Calculated properties

formula & symmetry & case & theory & remark & result \\
\hline
bond scission of adsorbed CH$_2$C(CH)O that gives CH$_2$C(C)O* and H* on ruthenium (10$\bar{1}$1) & - & - & harmonic transition-state theory on RPBE//rev-vdW-DF2 & - & log10 of the forward rate constant in s⁻¹ at 200 °C 10.4; log10 of the forward rate constant in s⁻¹ at 300 °C 11.0; log10 of the forward rate constant in s⁻¹ at 400 °C 11.4; base-10 logarithm of the per-site reverse rate constant in s⁻¹ at 300 °C and unit coverages 6.6 \\
reduced-density amorphous SiO$_2$ & - & one CO2 molecule & transition-state theory on r2SCAN on r2SCAN+rVV10 geometries & not checked against measurements; the glass is a bond-switching model; uncertain by an order of magnitude or more; a real film may be far more permeable; in some cells what the saddle joins is unconfirmed, or a lower path may be missing, or the top is approximate, as no saddle converged, or one of the path's saddles is unconfirmed, so the barrier may be too low & lg P at 200 °C (permeability P in mol/(m·s·Pa), dilute permeant, median over 5 cells) -15.4; lg P at 400 °C (permeability P in mol/(m·s·Pa), dilute permeant, median over 5 cells) -15.2; lg P at 900 °C (permeability P in mol/(m·s·Pa), dilute permeant, median over 5 cells) -14.8 \\
the reaction CH2CHCH2O* + O* → CH2CHCHO* + OH* on Cu(111) & - & - & r2SCAN+rVV10//rev-vdW-DF2 & not checked against measurements & surface reaction energy ΔE, each adsorbate in its own cell -0.45 eV \\
ceria (CeO2) & Fm-3m & Na on Ce's site, with the pure elements as reservoirs & rev-vdW-DF2 with HSE06 band edges & not checked against measurements & formation energy for E$_F$ in the middle of the band gap 9.06 eV; ground-state defect charge for E$_F$ − E$_V$ = E$_g$/2 -3 e \\
perovskite SrTiO3 with 1 Bi for Sr and 1 Li for Sr in 4 formula units & - & lowest arrangement found, stress-free, space group Pm, pseudocubic axes a ≤ b ≤ c & r2SCAN+rVV10 & this method missed its lab check; the cell is polar, so this may be a frozen ferroelectric's response; omits the quantum motion that keeps real SrTiO3 non-polar & soft-mode frequency (E ∥ a) 88 cm^-1; frequency of the soft mode polarized along b 87 cm^-1; c-axis soft-mode frequency 88 cm^-1; soft-mode share of the a-axis lattice permittivity 0.11; relative contribution of the soft mode to the lattice dielectric constant along b 0.19; fractional soft-mode contribution to ε$_{ion}$ along c 0.17 \\
aqueous cleavage of the B-O bond of B(OH)2-OSi(OH)3 (a cluster model of borosilicate glass) by OH⁻ with N(CH3)4⁺ & - & reactants plus 3 explicit H2O, preformed etchant complex conc. 1 M, associative mechanism & PBE0-D3(BJ)/SMD//B3LYP-D4 & this method missed its lab check & ΔG$_{RC}$ relative to isolated reactants (T = 25 °C) -33.9 kJ/mol; ΔG at 25 °C from the separated reactants to the first transition state (B–O bond formation with hydrogen transfer) 4.3 kJ/mol; Gibbs free energy of the intermediate (adduct) relative to the separated reactants at 25 °C -31.0 kJ/mol; free energy of the second transition state (B–O bond breaking) relative to the isolated reactants at 25 °C 6.4 kJ/mol; Gibbs free energy of the product complex relative to the separated reactants at 25 °C -35.3 kJ/mol \\
anatase TiO2 with 1 Zn for Ti and 2 Ta for Ti in 8 formula units & - & lowest arrangement found, stress-free, space group Cm, the ideal anatase cell's axes a ≤ b & PBEsol on r2SCAN+rVV10 geometries & not checked against measurements & mean Z*$_{aa}$(Ta) 6.61 e; average Born dynamical charge of Ta along b 6.71 e; average Born effective charge of Ta along the c axis 6.59 e; mean Z*$_{aa}$(Ti) 6.65 e; average Born dynamical charge of Ti along b 6.58 e; average Born effective charge of Ti along the c axis 5.34 e \\
2nd intermediate of In-As scission in InAs wet etching (etchant HF, water solvent, cluster model InCl$_2$(H$_2$O)-AsH$_2$) & - & 3 further explicit waters, etchant at 1 mol/L, a path on which the metal first binds the new group; at this point: with the bond whole and a new group other than water on the metal & B3LYP-D4/C-PCM & - & In–As distance to the leaving group 2.736 Å; internuclear separation R(In–F) of the new bond 2.103 Å; entering group–reaction centre–leaving group bond angle 164 deg \\
bixbyite In2O3 & Ia-3 & interstitial Fe, charge +2, 4 unpaired electrons, no free-carrier scattering & HSE06 (partly with r2SCAN force constants) + T-matrix and Boltzmann transport & the same calculation in r2SCAN missed its lab check on dopants that give free carriers; the defect's scattering is probably a little low; leaves out scattering by the defect's spin or reorientation; may not be converged in the phonon mesh; rough, as it's largely extrapolated to long waves; rough, as an atom is too loosely held to be harmonic; rough, as it relaxed to another structure than r2SCAN's; that move may be an artifact of one k-point & phononic thermal conductivity at 300 K with 1 × 10²¹ defects per cubic centimetre 3.20 W/m·K \\
Al & Fm-3m & cleavage through a sheet of Re on Al sites in the (111) plane, 3.63 Re per nm² or 1 per 4 primitive cells of the plane, neutral cell, cut between atomic planes 2.30 Å apart & PBEsol on rescaled r2SCAN geometries & not checked against measurements & relaxed work of separation W$_{sep}$ (both surfaces combined) 2.36 J/m² \\
gaseous TaClBr2 & - & name: dibromochlorotantalum & binary-encounter-Bethe (BEB) theory on Hartree-Fock orbitals with an ωB97M-V threshold & not checked against measurements; Hartree-Fock's electronic state may differ from DFT's; a ground state's spin is unsure & Maxwell-averaged electron ionisation rate coefficient ⟨σv⟩ at T$_e$ = 2 eV 5.3e-16 m³/s; Maxwell-averaged electron ionisation rate coefficient ⟨σv⟩ at T$_e$ = 3 eV 3.9e-15 m³/s; Maxwell-averaged electron ionisation rate coefficient ⟨σv⟩ at T$_e$ = 5 eV 2.4e-14 m³/s; Maxwell-averaged electron ionisation rate coefficient ⟨σv⟩ at T$_e$ = 10 eV 1.2e-13 m³/s \\
OH-covered a-InGaZnO$_4$ with 6.9 OH nm⁻² & - & reaction O-H* + Si2Cl6 → O-Si(SiCl3)Cl2* + HCl (first ligand exchange; SiCl3 = trichlorosilyl), surface cell area 1.16 nm² & rev-vdW-DF2//r2SCAN+rVV10 & not checked against measurements; a more strongly bound state lies off this path; one patch of a glass that a learned potential made & pre-reaction adsorption energy, negative when bound -1.08 eV \\
intermediate of the gas-phase ligand exchange Rh(CH2CHCHCH2)Cp + AlCl3 → Rh(CH2CHCHCH2)Cl + AlCpCl2 & - & S = 0, new bonds formed and old bonds not yet broken & r2SCAN-D4//ωB97X-D3(BJ) & not checked against measurements & enthalpy relative to the separated reactants at 298 K -32.2 kJ/mol \\
amorphous In-Ga oxide (In:Ga = 1:1) & - & Ga atom (bonded to 4 O; to 5 O without the defect; 2.29 Å from the defect) at an O vacancy (charge +2; the missing O was bonded to 2 In and 1 Ga; nearest metals In at 2.2 Å, In at 2.2 Å, Ga at 2.3 Å, Ga at 3.5 Å and Ga at 3.5 Å) & HSE06 on r2SCAN geometries & such values missed their lab check; a learned potential made the glass & ⁷¹Ga C_Q -17.0 MHz \\
shorted BaTiO$_3$-based FeCAP (P4mm phase, (001) orientation) with Ag(001) electrodes & - & 17 cation planes thick, ending in BaO, fcc Ag strained to fit the film, abrupt single-domain model, planes counted from the interface that the polarization points away from & r2SCAN+rVV10 & not checked against measurements & Fermi-level density of states of cation layer 13 1.9e-06 per eV per cation; Fermi-level density of states of cation layer 14 0.00036 per eV per cation; Fermi-level density of states of cation layer 15 8.1e-05 per eV per cation; Fermi-level density of states of cation layer 16 0.0068 per eV per cation; Fermi-level density of states of cation layer 17 0.011 per eV per cation \\
gas-phase formation of GaH(CH$_3$)$_2$ and BH$_2$CH$_3$ from Ga(CH$_3$)$_3$ and BH$_3$ via ligand exchange & - & - & r2SCAN-D4//ωB97X-D3(BJ) & not checked against measurements & enthalpy of reaction at 298 K -27.0 kJ/mol \\
bulk CuCl2 & C2/m & etch reaction CuCl2(s) + 2 THF(g) → CuCl2(THF)2(g) & RPBE//r2SCAN+rVV10 & only r2SCAN+rVV10 has a lab check's verdict & overall reaction energy per atom removed 0.18 eV \\
TiN(111) having a complete layer of O at the next N positions with H on one O in three, as against amorphous SiO$_2$ with 4.1 OH/nm² & - & initial uptake of Hf(NO3)4 with no inhibitor, precursor partial pressure 10 Pa & transition-state theory on optB88-vdW//r2SCAN+rVV10 (no better than guessing on published processes) & r2SCAN+rVV10 missed its lab check on sticking probabilities; first steps on ideal surfaces, not a film's selectivity; one patch of a glass that a learned potential made; the slab has a lower form; this approach missed its lab check on selectivity; uptake on oxidised TiN is rough & log10(rate on oxidised TiN / rate on SiO$_2$) at 250 °C 1.5; log10(rate on oxidised TiN / rate on SiO$_2$) at 350 °C 1.2 \\
gaseous Al(tBu)2⁻ & - & singlet, anion of: bis(tert-butyl)aluminium & ωB97X-D3(BJ) & - & distance from the aluminum centre to a ligand carbon atom 2.115 Å; C–Al–C interatomic angle 106 deg \\
4H-carborundum & - & missing C atom, 4H polytype, charge +2, on the C site with 4 Si at 1.89 Å, atom: Si with 3 C at 1.85 Å, 2.0 Å from the defect & r2SCAN & the vacancy's electrons may be shared out unevenly & ground-state partial charge on silicon from Bader analysis 2.22 e; Bader charge difference Δq of Si (defective minus pristine crystal) -0.51 e \\
pyridine adsorbed on Si(100)-(2×1), with one H on each dimer atom & - & coverage 0.85 per nm², intact & rev-vdW-DF2//r2SCAN+rVV10 & not checked against measurements & binding energy to the surface (negative if bound) -0.28 eV \\
amorphous carbon-doped silicon oxide (SiCOH) with a methyl/Si molar ratio of one third (represented by Si$_{30}$C$_{10}$O$_{55}$H$_{30}$) & - & reaction Si-CH3 + HCl → Si-Cl + CH4 of one molecule with one Si-CH3 bond, representative scissile bond of 1.83 Å, attacked Si center bearing 3 O and 1 C, departing C bearing 3 H and 1 Si, angled 110°, 110° and 112° from that bond & rev-vdW-DF2 on r2SCAN+rVV10 geometries & not checked against measurements; the glass is a bond-switching model & initial-state energy (molecule next to the bond) referenced to the free gas and the bare glass -0.05 eV \\
SiH3SiH adsorbed on Si-terminated TiSi(210) (axes b < c < a) & - & - & rev-vdW-DF2 & - & shortest Si-Si bond length at the adsorbate/surface interface 2.38 Å; nearest surface Ti distance from adsorbate Si 2.51 Å; nearest surface Ti distance from adsorbate H 1.88 Å; longest Si–H bond in the adsorbed species 1.63 Å; d_Si–Si of the adsorbed species 2.66 Å \\
silicon monovacancy on the mixed silicon–titanium termination of Mn$_5$Si$_3$-type Ti$_5$Si$_3$(0001) & - & unreconstructed, termination with the lowest surface energy & RPBE & not checked against measurements; uses lower magnetic states in which it wasn't relaxed & effective formation energy for the stoichiometric composition of the bulk at 300 °C, relative to that bulk 0.53 eV \\
amorphous Ga-Zn-O with Ga:Zn = 5:1 & - & Zn atom (neighbours O at 1.90, 1.93, 2.00 and 2.09 Å; nearest metal Ga at 2.85 Å; 5.06 Å from the defect) at an O vacancy (charge +1; the missing O was bonded to 2 Ga and 1 Zn; nearest metals Ga at 1.7 Å, Ga at 2.5 Å, Zn at 2.8 Å, Ga at 3.4 Å and Ga at 3.6 Å) & LAK on r2SCAN geometries & a learned potential made the glass; it may ionize in a larger cell; this form is never the stable one in HSE06 & s-orbital spin population in the atom's PAW sphere 0.005 electrons; p-orbital spin population in the atom's PAW sphere 0.002 electrons; atomic d spin population ρ$_d$ within the PAW radius 0.000 electrons \\
splitting of chemisorbed Ta(C$_2$H$_5$)Cl$_4$ into adsorbed Ta(C$_2$H$_4$)Cl$_4$ and a hydrogen adatom on Al-terminated Al$_3$Ta(110) & - & - & harmonic transition-state theory on RPBE//rev-vdW-DF2 & the barrier may be too low, as DFT didn't follow the whole path & log10 of the forward rate constant in s⁻¹ at 200 °C 4.8; log10 of the forward rate constant in s⁻¹ at 300 °C 6.2; log10 of the forward rate constant in s⁻¹ at 400 °C 7.1; base-10 logarithm of the per-site reverse rate constant in s⁻¹ at 300 °C and unit coverages 10.6 \\
gas-phase reaction [Zr(SiH3)4]2 → 2 Zr(SiH3)4 & - & - & a collision-limit estimate on r2SCAN-D4//PBE0-D3(BJ) & not checked against measurements; a species has a lower, rearranged form & log10 of an upper bound on the high-pressure rate constant in s⁻¹ at 200 °C -21.1; log10 of an upper bound on the high-pressure rate constant in s⁻¹ at 300 °C -13.1; log10 of an upper bound on the high-pressure rate constant in s⁻¹ at 400 °C -7.6 \\
Cl at the coincidence interface of Ir(111) with Ti-terminated TiN(111) & - & one solute atom per 1.02 nm², matched at 16:13 surface cells, rotated by 13.9°, TiN strained by 0.8% and 0.8% & PBEsol & not checked against measurements; an idealized interface, with no sites tried inside the TiN & minimum segregation energy over all sites, relative to a substitutional site in bulk Ir (negative if bound) -1.62 eV \\
bare W(110) & - & HfCl4 adsorbed on a full inhibitor layer of hexafluoroacetylacetone (enol) (bound by Hhfac → C5HO2F6* + ½ H2; 2.0 per nm²), 1.48 nm² cell & rev-vdW-DF2//r2SCAN+rVV10 & not checked against measurements & non-dissociative adsorption energy (negative if bound) -0.48 eV \\
c-boron nitride & - & Ni interstitial, neutral charge state & r2SCAN & - & Ni–B distance (4th nearest B atom) 1.99 Å \\
Ca/Hf co-doped zinc-blende AlN (25% Ca and 25% Hf, as fractions of cation sites) & - & relaxed lattice parameters and positions (zero stress), one Al$_{24}$Ca$_{12}$Hf$_{12}$N$_{48}$ SQS, no configurational averaging & PBEsol & not checked against measurements & total energy difference with respect to the wurtzite phase 134.1 meV per formula unit \\
the gas-phase dissociative electron attachment e⁻ + AlMe3(PMe3) → AlMe3⁻ + PMe3 & - & - & PBE0-D3(BJ)//ωB97X-D3(BJ) & not checked against measurements & E$_{th}$ (thermochemical, 0 K) 1.01 eV \\